DFT results

| formula | symmetry | theory | energy of formation [eV/atom] |
|---|---|---|---|
| SnHfAs₂ | P6̄m2 | r2SCAN | -0.54 |
| AuSc₄C₃ | P6₃/mmc | r2SCAN | -0.57 |